* Cd₄Hg₃ZnS₈ in Pm, no. 6, neutral Hg-site vacancy (site 1 of 3), vs. pure elements, 32 atoms/cell: r²SCAN+SOC (remark: doubtful: it includes the strain energy of another functional's geometry) ΔEf 2.95 eV
* Y4Ag3Ga in R-3m, neutral Ag vacancy (site 1 of 2), 32-atom cell, from the pure elements: DFT-HSE06 (remark: doubtful: it includes the strain energy of another functional's geometry) ΔEf 1.50 eV
* LaRhAl₁₁ in P1̄, no. 2, neutral Al-site vacancy (next to 10 Al), vs. pure elements, 26 atoms/cell: vdW-DF-cx (remark: doubtful: it includes the strain energy of another functional's geometry) ΔEf 0.04 eV
* TiAuIn₂ in P4/mmm, no. 123, neutral Au-site vacancy, vs. pure elements, 32 atoms/cell: DFT-PBEsol ΔEf 1.40 eV
* Ba₂Ag₄Ga₃Al in C222, no. 21, neutral Ag-site vacancy (site 1 of 3), vs. pure elements, 30 atoms/cell: DFT-PBEsol ΔEf 0.82 eV
* MgScS2 in R-3m, neutral S interstitial, 28-atom cell, from the pure elements: DFT (LDA) (remark: doubtful: it includes the strain energy of another functional's geometry) ΔEf 0.85 eV
* Sr₂MnAsO₆ in I4/m, no. 87, neutral Mn-site vacancy, vs. pure elements, 40 atoms/cell: WC (remark: doubtful: it includes the strain energy of another functional's geometry) ΔEf 3.42 eV
* NbPt₁₂Zn₃ in P4/mmm, no. 123, neutral Zn-site vacancy (site 2 of 2), vs. pure elements, 32 atoms/cell: r²SCAN+SOC (remark: doubtful: it includes the strain energy of another functional's geometry) ΔEf 2.17 eV
* Mg₃Pb₄S₇ in R3̄m, no. 166, neutral S-site vacancy (site 4 of 4), vs. pure elements, 42 atoms/cell: DFT-PBEsol ΔEf 3.40 eV
* YSO in Cmce, no. 64, neutral interstitial Cu, vs. pure elements, 36 atoms/cell: DFT-PBEsol (remark: doubtful: it relaxed to a cell whose proportions differ from the given one's by over 8%) ΔEf 3.20 eV
* Sr₂CaAg₂ in P4/mbm, no. 127, neutral Ag interstitial, vs. pure elements, 30 atoms/cell: AM05 (remark: doubtful: it includes the strain energy of another functional's geometry) ΔEf 0.53 eV
* Y₆PtIn₂ in P6̄2m, no. 189, neutral Pt interstitial, vs. pure elements, 27 atoms/cell: DFT-PBEsol ΔEf -1.28 eV
* Pt₄NiCuAl₉ in P1, no. 1, neutral Al-site vacancy (site 5 of 9), vs. pure elements, 45 atoms/cell: optB88-vdW (remark: doubtful: it includes the strain energy of another functional's geometry) ΔEf 2.25 eV
* In₂Ga₆Se₇S in P3m1, no. 156, neutral Se-site vacancy (site 3 of 7), vs. pure elements, 48 atoms/cell: mBEEF (remark: doubtful: it includes the strain energy of another functional's geometry) ΔEf 2.93 eV
* ZrF4, neutral Zr vacancy in a sheet, 40-atom cell, Zr-rich: DFT-HSE06 (remark: doubtful: it includes the strain energy of another functional's geometry) ΔEf 23.71 eV
* zinc selenide in R3m, no. 160, neutral Se-site vacancy (site 2 of 4), supercell size: 32 atoms, chemical potential limit: Se-rich: PET-OMat-S (machine-learned potential) ΔEf 3.49 eV